{"formula": "InMe3 adsorbed on amorphous SiO2 with 2.1 OSiMe3 and 2.1 OH per nm²", "case": "0.69 intact molecules per nm²", "xc": "r2SCAN+rVV10", "remark": "distant slab atoms move, so it may depend on the cell's size; one small patch, and a learned potential made the glass; the surface is metastable, as it has a lower form", "surface preparation energy (distortion to the adsorption geometry) [eV]": 0.16, "deformation energy of the adsorbate [eV]": 0.08, "adsorbate-surface interaction energy relative to the deformed fragments [eV]": -1.11, "non-local van der Waals contribution to the adsorption energy [eV]": -0.43}
{"formula": "atomic S adsorbed on fluorinated α-Al2O3(0001), with 15.3 bridging F per nm²", "case": "0.73 adsorbates per nm²", "xc": "r2SCAN+rVV10", "surface preparation energy (distortion to the adsorption geometry) [eV]": 0.00, "adsorbate-surface interaction energy relative to the deformed fragments [eV]": -0.13, "non-local van der Waals contribution to the adsorption energy [eV]": -0.09, "change in vibrational zero-point energy (ZPE) due to adsorption [eV]": 0.01}
{"formula": "SiF4(ads) on surface-fluorinated monoclinic-phase HfO2(-111) with 18.3 F per 100 Å²", "case": "0.76 intact molecules per nm²", "xc": "r2SCAN+rVV10", "remark": "the surface is metastable, as it has a lower form", "surface preparation energy (distortion to the adsorption geometry) [eV]": 0.10, "deformation energy of the adsorbate [eV]": 0.03, "adsorbate-surface interaction energy relative to the deformed fragments [eV]": -0.60, "non-local van der Waals contribution to the adsorption energy [eV]": -0.26, "change in vibrational zero-point energy (ZPE) due to adsorption [eV]": 0.02, "highest harmonic ν̃ of the adsorbate [cm⁻¹]": 1051}
{"formula": "atomic H adsorbed on Ru(0001), with a quarter layer of O in hcp hollows (2×2)", "case": "0.99 adsorbates per nm²", "xc": "r2SCAN+rVV10", "surface preparation energy (distortion to the adsorption geometry) [eV]": 0.05, "adsorbate-surface interaction energy relative to the deformed fragments [eV]": -2.81, "non-local van der Waals contribution to the adsorption energy [eV]": -0.05, "change in vibrational zero-point energy (ZPE) due to adsorption [eV]": 0.17, "highest harmonic ν̃ of the adsorbate [cm⁻¹]": 1155}
{"formula": "InCl3 on Si(100)-(2×1) bearing an OH–H pair on every dimer in the same-side (non-alternating) arrangement along the row", "case": "0.85 intact molecules per nm²", "xc": "r2SCAN+rVV10", "surface preparation energy (distortion to the adsorption geometry) [eV]": 0.27, "deformation energy of the adsorbate [eV]": 0.19, "adsorbate-surface interaction energy relative to the deformed fragments [eV]": -1.95, "non-local van der Waals contribution to the adsorption energy [eV]": -0.33, "change in vibrational zero-point energy (ZPE) due to adsorption [eV]": 0.02, "highest harmonic ν̃ of the adsorbate [cm⁻¹]": 380}
{"formula": "SiCl4 adsorbed on Si0.5Ge0.5(100)-(2×1), with one H on each dimer atom", "case": "coverage 0.82 per nm², intact", "xc": "r2SCAN+rVV10", "remark": "one random arrangement of the alloy", "surface preparation energy (distortion to the adsorption geometry) [eV]": 0.02, "deformation energy of the adsorbate [eV]": 0.00, "adsorbate-surface interaction energy relative to the deformed fragments [eV]": -0.34, "non-local van der Waals contribution to the adsorption energy [eV]": -0.29, "change in vibrational zero-point energy (ZPE) due to adsorption [eV]": 0.01, "highest harmonic ν̃ of the adsorbate [cm⁻¹]": 609}
{"formula": "AlCl3 on free-standing graphene", "case": "0.77 intact molecules per nm²", "xc": "r2SCAN+rVV10", "surface preparation energy (distortion to the adsorption geometry) [eV]": 0.02, "deformation energy of the adsorbate [eV]": 0.11, "adsorbate-surface interaction energy relative to the deformed fragments [eV]": -0.65, "non-local van der Waals contribution to the adsorption energy [eV]": -0.30, "change in vibrational zero-point energy (ZPE) due to adsorption [eV]": 0.01, "highest harmonic ν̃ of the adsorbate [cm⁻¹]": 597}
{"formula": "tricarbonyl(2,3-dimethylbutadiene)ruthenium adsorbed on TiN(111), with a full layer of O in the places of the next N, and H on one O in three", "case": "1.08 intact molecules per nm²", "xc": "r2SCAN+rVV10", "remark": "an idealized termination", "surface preparation energy (distortion to the adsorption geometry) [eV]": 0.02, "deformation energy of the adsorbate [eV]": 0.01, "adsorbate-surface interaction energy relative to the deformed fragments [eV]": -0.86, "non-local van der Waals contribution to the adsorption energy [eV]": -0.54}
{"formula": "HfCp(NMe2)3 adsorbed on Ge(100)-(2×1), with one H on each dimer atom", "case": "0.78 intact molecules per nm²", "xc": "r2SCAN+rVV10", "surface preparation energy (distortion to the adsorption geometry) [eV]": 0.01, "deformation energy of the adsorbate [eV]": 0.03, "adsorbate-surface interaction energy relative to the deformed fragments [eV]": -0.72, "non-local van der Waals contribution to the adsorption energy [eV]": -0.57}
{"formula": "HCl on the (111) face of fluorinated bixbyite Y2O3 with 9.3 F/nm²", "case": "0.52 intact molecules per nm²", "xc": "r2SCAN+rVV10", "remark": "one of several forms of this termination; at best metastable, as a reacted form is lower in r2SCAN+rVV10; a bond of the surface opens", "surface preparation energy (distortion to the adsorption geometry) [eV]": 0.44, "deformation energy of the adsorbate [eV]": 0.41, "adsorbate-surface interaction energy relative to the deformed fragments [eV]": -1.43, "non-local van der Waals contribution to the adsorption energy [eV]": -0.15, "change in vibrational zero-point energy (ZPE) due to adsorption [eV]": 0.04, "highest harmonic ν̃ of the adsorbate [cm⁻¹]": 1263}
{"formula": "HfCp2Cl2 adsorbed on hydroxylated monoclinic ZrO2(-111), with 4.5 bridging OH per nm²", "case": "coverage 0.75 per nm², intact", "xc": "r2SCAN+rVV10", "remark": "partly dissociated, with a bond stretched by over 18%; at best metastable, as a reacted form is lower in r2SCAN+rVV10; a bond of the surface opens", "surface preparation energy (distortion to the adsorption geometry) [eV]": 1.10, "deformation energy of the adsorbate [eV]": 1.55, "adsorbate-surface interaction energy relative to the deformed fragments [eV]": -4.20, "non-local van der Waals contribution to the adsorption energy [eV]": -0.76}
{"formula": "aniline adsorbed on hydroxylated β-Ga2O3(010), with 5.8 terminal OH and 5.8 bridging OH per nm²", "case": "coverage 0.73 per nm², intact", "xc": "r2SCAN+rVV10", "surface preparation energy (distortion to the adsorption geometry) [eV]": 0.40, "deformation energy of the adsorbate [eV]": 0.04, "adsorbate-surface interaction energy relative to the deformed fragments [eV]": -1.67, "non-local van der Waals contribution to the adsorption energy [eV]": -0.40}